DFT results

According to RPBE, WTiCP (R3m) has a volume of 13.0 Å³ per atom.
According to GGA-PBEsol, SbO2F (P42/mmc) has a formation energy of -1.44 eV per atom.
At the optB88-vdW level, MoHfSe3Te (P3m1) shows a volume of 24.6 Å³ per atom.
At the GGA-PBEsol level, lonsdaleite germanium (+1% strain along [11-20], no Poisson relaxation) shows a mean distance to the nearest neighbour of 2.463 Å, a shortest distance from Ge to its first shell of neighbours of 2.463 Å and a longest distance from Ge to its first shell of neighbours of 2.477 Å.